First-principles data

Mo$_2$O$_4$Zn [Fd$\bar{3}$m] | r2SCAN+U | maximum atomic magnetic moment μ$_{max}$: 1.74 Bohr magnetons | saturation magnetization: 0.00 T | energy of the lowest non-ferromagnetic order relative to the ferromagnetic state: -226 meV per magnetic atom
Cs$_2$O$_{12}$Te$_3$Zr [R$\bar{3}$m] | r2SCAN+rVV10 | shear modulus G: 86 GPa | tensile modulus: 210 GPa
Sc$_5$SiTe$_4$ [R$\bar{3}$m] | PBEsol | shear modulus G: 41 GPa | tensile modulus: 104 GPa
Ag$_8$AlBr$_{48}$Cs$_{16}$Sc$_7$ [Fm$\bar{3}$m] | HSEsol | volume per atom: 32.1 Å3/atom
pyrite-type MgTe2 [Pa-3], start: HSE06 | G0W0 from HSE06 with spin-orbit coupling | computed band-gap energy: 2.22 eV
Pt2TiSi [Pnma] | r2SCAN | bulk elastic modulus: 210 GPa
Al$_3$Sb$_3$Zr$_{10}$ [P$\bar{6}$2m] | PBEsol | surface energy weighted by Wulff facet area fractions: 1.76 J/m2 | fractional area of the dominant set of symmetry-equivalent faces on the Wulff polyhedron: 33 % | particle flatness (Wulff model): 1.08 | elongation of the crystal's equilibrium form: 1 | sphericity of the Wulff shape: 0.97 | E$_f$ of a 5 nm nanoparticle: -0.326 eV/atom
Au$_7$BBa$_4$F$_{32}$ [P1] | r2SCAN | volume per atom: 16.4 Å3/atom
Ba$_4$Cr$_2$MoO$_{12}$W [R$\bar{3}$m] | r2SCAN (remark: the magnetic order is undecided) | total magnetic moment per atom: 0.20 Bohr magnetons per atom
Ag3CdIn [P21/m], (10-3) surface | r2SCAN | WF: 4.22 eV
Cd$_8$OsTe$_{12}$Zn$_3$ [P1] | r2SCAN | total magnetic moment per atom: 0.00 Bohr magnetons per atom
Cu$_3$RbS$_2$ [C2/m] | r2SCAN | density ρ: 5.06 g/cc | energy relative to competing phases: 39 meV/atom | cohesive energy E$_c$: 3.62 eV/atom
(0001)-oriented Bi$_2$In$_2$Se$_5$ surface [P$\bar{3}$m1] | r2SCAN+rVV10 | WF: 4.79 eV
Ge$_{15}$RhSe$_8$Te$_8$ [P1] | r2SCAN | shear modulus G: 21 GPa | tensile modulus: 51 GPa
(20$\bar{2}$1)-oriented Al$_3$Hf$_2$Ru surface [P6$_3$/mmc] | r2SCAN | surface formation energy: 1.96 J/m2
Cr$_7$Cs$_{24}$O$_{28}$V [P1] | HSE06 | ΔH$_f$: -1.74 eV/atom